## SrCuAs in P6$_{3}$/mmc, #194
r2SCAN meta-GGA results
mean phonon frequency ⟨ω⟩ for Sr atoms: 115 cm⁻¹
mean phonon frequency ⟨ω⟩ for Cu atoms: 134 cm⁻¹
mean phonon frequency ⟨ω⟩ for As atoms: 151 cm⁻¹

## La$_{6}$Cu$_{6}$O$_{17}$ in P312, #149
r2SCAN meta-GGA results
DOS-weighted average phonon frequency ω$_{av}$: 303 cm⁻¹
T$_{D}$ derived from the average phonon frequency: 580 K
largest phonon band gap: 8 cm⁻¹
energy of zero-point lattice vibrations: 56.3 meV per atom
gravimetric heat capacity at constant volume (298 K): 0.397 J/(g K)

## ordered Mg$_{0.5}$Cd$_{0.5}$Se in Cm, #8
r2SCAN+rVV10 results
mean phonon frequency ⟨ω⟩ for Mg atoms: 250 cm⁻¹
mean phonon frequency ⟨ω⟩ for Cd atoms: 100 cm⁻¹
mean phonon frequency ⟨ω⟩ for Se atoms: 142 cm⁻¹

## CsPO$_{2}$S in P$\bar{1}$, #2
r2SCAN+rVV10 results
mean phonon frequency ⟨ω⟩ for Cs atoms: 58 cm⁻¹
mean phonon frequency ⟨ω⟩ for P atoms: 558 cm⁻¹
mean phonon frequency ⟨ω⟩ for O atoms: 496 cm⁻¹
mean phonon frequency ⟨ω⟩ for S atoms: 236 cm⁻¹

## Rb$_{2}$MnBr$_{4}$ in I4/mmm, #139
r2SCAN+U+rVV10 results
mean phonon frequency ⟨ω⟩ for Rb atoms: 61 cm⁻¹
mean phonon frequency ⟨ω⟩ for Mn atoms: 146 cm⁻¹
mean phonon frequency ⟨ω⟩ for Br atoms: 86 cm⁻¹

## ordered GeTe$_{0.5}$Se$_{0.5}$ in Pmc2$_{1}$, #26
r2SCAN+rVV10 results
mean phonon frequency ⟨ω⟩ for Ge atoms: 113 cm⁻¹
mean phonon frequency ⟨ω⟩ for Te atoms: 98 cm⁻¹
mean phonon frequency ⟨ω⟩ for Se atoms: 116 cm⁻¹

## Pb8MnSi6O21 in R-3c
r2SCAN+U results
mean phonon frequency ⟨ω⟩ for Pb atoms: 80 cm⁻¹
mean phonon frequency ⟨ω⟩ for Mn atoms: 188 cm⁻¹
mean phonon frequency ⟨ω⟩ for Si atoms: 575 cm⁻¹
mean phonon frequency ⟨ω⟩ for O atoms: 452 cm⁻¹

## CrRh$_{3}$ in Pm$\bar{3}$m, #221
r2SCAN meta-GGA results
mean phonon frequency ⟨ω⟩ for Cr atoms: 205 cm⁻¹
mean phonon frequency ⟨ω⟩ for Rh atoms: 170 cm⁻¹

## C8H8CoN4O2S2 in P21/c
r2SCAN+rVV10 results
mean phonon frequency ⟨ω⟩ for Co atoms: 177 cm⁻¹
mean phonon frequency ⟨ω⟩ for C atoms: 825 cm⁻¹
mean phonon frequency ⟨ω⟩ for O atoms: 482 cm⁻¹
mean phonon frequency ⟨ω⟩ for N atoms: 721 cm⁻¹
mean phonon frequency ⟨ω⟩ for H atoms: 1627 cm⁻¹
mean phonon frequency ⟨ω⟩ for S atoms: 234 cm⁻¹

## BaMn$_{2}$O$_{4}$ in P2$_{1}$/m, #11
r2SCAN+U results
mean phonon frequency ⟨ω⟩ for Ba atoms: 105 cm⁻¹
mean phonon frequency ⟨ω⟩ for Mn atoms: 272 cm⁻¹
mean phonon frequency ⟨ω⟩ for O atoms: 406 cm⁻¹

## HgC$_{4}$N$_{2}$H$_{4}$Cl$_{2}$ in C2/m, #12
r2SCAN+rVV10 results
mean phonon frequency ⟨ω⟩ for Hg atoms: 69 cm⁻¹
mean phonon frequency ⟨ω⟩ for C atoms: 849 cm⁻¹
mean phonon frequency ⟨ω⟩ for N atoms: 708 cm⁻¹
mean phonon frequency ⟨ω⟩ for H atoms: 1674 cm⁻¹
mean phonon frequency ⟨ω⟩ for Cl atoms: 140 cm⁻¹

## Mn$_{2}$VO$_{6}$ in P4$_{2}$/mnm, #136
r2SCAN+U results
DOS-weighted average phonon frequency ω$_{av}$: 421 cm⁻¹
T$_{D}$ derived from the average phonon frequency: 807 K
largest phonon band gap: 0 cm⁻¹
energy of zero-point lattice vibrations: 78.3 meV per atom
gravimetric heat capacity at constant volume (298 K): 0.619 J/(g K)

## BaFe2OS2 in Pmmn
r2SCAN meta-GGA results
mean phonon frequency ⟨ω⟩ for Ba atoms: 93 cm⁻¹
mean phonon frequency ⟨ω⟩ for Fe atoms: 182 cm⁻¹
mean phonon frequency ⟨ω⟩ for O atoms: 379 cm⁻¹
mean phonon frequency ⟨ω⟩ for S atoms: 235 cm⁻¹

## pyrochlore Lu$_{2}$Ru$_{2}$O$_{7}$
r2SCAN meta-GGA results
mean phonon frequency ⟨ω⟩ for Lu atoms: 114 cm⁻¹
mean phonon frequency ⟨ω⟩ for Ru atoms: 250 cm⁻¹
mean phonon frequency ⟨ω⟩ for O atoms: 445 cm⁻¹

## antifluorite rubidium telluride in Fm$\bar{3}$m, #225
r2SCAN+rVV10 results
mean phonon frequency ⟨ω⟩ for Rb atoms: 66 cm⁻¹
mean phonon frequency ⟨ω⟩ for Te atoms: 68 cm⁻¹

## silicon monotelluride in Cmc2$_{1}$, #36
r2SCAN+rVV10 results
mean phonon frequency ⟨ω⟩ for Si atoms: 320 cm⁻¹
mean phonon frequency ⟨ω⟩ for Te atoms: 97 cm⁻¹

## Y$_{2}$CrO$_{6}$ in C2/c, #15
r2SCAN meta-GGA results
mean phonon frequency ⟨ω⟩ for Y atoms: 170 cm⁻¹
mean phonon frequency ⟨ω⟩ for Cr atoms: 459 cm⁻¹
mean phonon frequency ⟨ω⟩ for O atoms: 424 cm⁻¹

## CsYSe$_{4}$ in P4/nbm, #125
r2SCAN+rVV10 results
mean phonon frequency ⟨ω⟩ for Cs atoms: 59 cm⁻¹
mean phonon frequency ⟨ω⟩ for Y atoms: 145 cm⁻¹
mean phonon frequency ⟨ω⟩ for Se atoms: 137 cm⁻¹

## K₂IrCl₅·H₂O in Pnma
r2SCAN meta-GGA results
mean phonon frequency ⟨ω⟩ for K atoms: 95 cm⁻¹
mean phonon frequency ⟨ω⟩ for Ir atoms: 147 cm⁻¹
mean phonon frequency ⟨ω⟩ for O atoms: 468 cm⁻¹
mean phonon frequency ⟨ω⟩ for H atoms: 1657 cm⁻¹
mean phonon frequency ⟨ω⟩ for Cl atoms: 180 cm⁻¹

## CaAg$_{2}$F$_{8}$ in P4/mcc, #124
r2SCAN meta-GGA results
mean phonon frequency ⟨ω⟩ for Ag atoms: 200 cm⁻¹
mean phonon frequency ⟨ω⟩ for Ca atoms: 218 cm⁻¹
mean phonon frequency ⟨ω⟩ for F atoms: 293 cm⁻¹

## ZnCr$_{5}$S$_{8}$ in I$\bar{4}$m2, #119
r2SCAN meta-GGA results
DOS-weighted average phonon frequency ω$_{av}$: 246 cm⁻¹
T$_{D}$ derived from the average phonon frequency: 472 K
largest phonon band gap: 0 cm⁻¹
energy of zero-point lattice vibrations: 45.8 meV per atom
gravimetric heat capacity at constant volume (298 K): 0.528 J/(g K)

## MgMnSc$_{4}$S$_{8}$ in R3m, #160
r2SCAN meta-GGA results
mean phonon frequency ⟨ω⟩ for Mg atoms: 249 cm⁻¹
mean phonon frequency ⟨ω⟩ for Mn atoms: 132 cm⁻¹
mean phonon frequency ⟨ω⟩ for Sc atoms: 209 cm⁻¹
mean phonon frequency ⟨ω⟩ for S atoms: 231 cm⁻¹

## BaTb2O4 in Pnma
r2SCAN meta-GGA results
mean phonon frequency ⟨ω⟩ for Ba atoms: 112 cm⁻¹
mean phonon frequency ⟨ω⟩ for Tb atoms: 140 cm⁻¹
mean phonon frequency ⟨ω⟩ for O atoms: 360 cm⁻¹

## alpha-lithium nitridovanadate
r2SCAN meta-GGA results
mean phonon frequency ⟨ω⟩ for Li atoms: 438 cm⁻¹
mean phonon frequency ⟨ω⟩ for V atoms: 399 cm⁻¹
mean phonon frequency ⟨ω⟩ for N atoms: 490 cm⁻¹

## BiAsO4 in P21/c
r2SCAN meta-GGA results
mean phonon frequency ⟨ω⟩ for Bi atoms: 89 cm⁻¹
mean phonon frequency ⟨ω⟩ for As atoms: 324 cm⁻¹
mean phonon frequency ⟨ω⟩ for O atoms: 434 cm⁻¹

## Sr4Mn3O8Cl2 in I4/mmm
r2SCAN+U+rVV10 results
mean phonon frequency ⟨ω⟩ for Sr atoms: 142 cm⁻¹
mean phonon frequency ⟨ω⟩ for Mn atoms: 301 cm⁻¹
mean phonon frequency ⟨ω⟩ for O atoms: 390 cm⁻¹
mean phonon frequency ⟨ω⟩ for Cl atoms: 176 cm⁻¹

## benitoite-type BaSnSi₃O₉
r2SCAN meta-GGA results
mean phonon frequency ⟨ω⟩ for Ba atoms: 85 cm⁻¹
mean phonon frequency ⟨ω⟩ for Sn atoms: 219 cm⁻¹
mean phonon frequency ⟨ω⟩ for Si atoms: 597 cm⁻¹
mean phonon frequency ⟨ω⟩ for O atoms: 509 cm⁻¹

## perovskite potassium cobalt trifluoride in Pm$\bar{3}$m, #221
r2SCAN+U results
mean phonon frequency ⟨ω⟩ for K atoms: 124 cm⁻¹
mean phonon frequency ⟨ω⟩ for Co atoms: 232 cm⁻¹
mean phonon frequency ⟨ω⟩ for F atoms: 251 cm⁻¹

## CaCuP2O7 in P21/c
r2SCAN meta-GGA results
mean phonon frequency ⟨ω⟩ for Ca atoms: 184 cm⁻¹
mean phonon frequency ⟨ω⟩ for Cu atoms: 203 cm⁻¹
mean phonon frequency ⟨ω⟩ for P atoms: 640 cm⁻¹
mean phonon frequency ⟨ω⟩ for O atoms: 523 cm⁻¹

## cesium hexafluorostannate in P$\bar{3}$m1, #164
r2SCAN meta-GGA results
mean phonon frequency ⟨ω⟩ for Cs atoms: 63 cm⁻¹
mean phonon frequency ⟨ω⟩ for Sn atoms: 214 cm⁻¹
mean phonon frequency ⟨ω⟩ for F atoms: 270 cm⁻¹

## Ba$_{3}$PdSn$_{2}$O$_{9}$ in P$\bar{3}$m1, #164
r2SCAN meta-GGA results
mean phonon frequency ⟨ω⟩ for Ba atoms: 114 cm⁻¹
mean phonon frequency ⟨ω⟩ for Pd atoms: 244 cm⁻¹
mean phonon frequency ⟨ω⟩ for Sn atoms: 214 cm⁻¹
mean phonon frequency ⟨ω⟩ for O atoms: 355 cm⁻¹

## VP$_{2}$O$_{7}$ in C2/c, #15
r2SCAN+U results
mean phonon frequency ⟨ω⟩ for V atoms: 345 cm⁻¹
mean phonon frequency ⟨ω⟩ for P atoms: 649 cm⁻¹
mean phonon frequency ⟨ω⟩ for O atoms: 530 cm⁻¹